Simulation summary

## CuAu(101)/Al-terminated V₂AlC(0001)
r2SCAN+rVV10 results
work of separation: 3.26 J/m²
work of adhesion (at most twice the metal's surface energy): 2.81 J/m²
contact angle: 0 degrees
spacing: 2.04 Å